Calculated properties

nitrogen vacancy near the interface of (0001)-oriented Al<sub>0.25</sub>Ga<sub>0.75</sub>N with Al<sub>2</sub>O<sub>3</sub>, 4.0 Å into the Al0.25Ga0.75N from interface 1, the Ga face, (0001), of Al0.25Ga0.75N against Al2O3, total charge +1, reaction: the N vacancy + H2 → 2 H on its cations by HISS (remark: one path at one site in one model; the H2 is bound to the site; the start is hardly a minimum; not checked against measurements) -> E<sub>a</sub> (forward) 0.01 eV, ΔE = E<sub>final</sub> − E<sub>initial</sub> -2.03 eV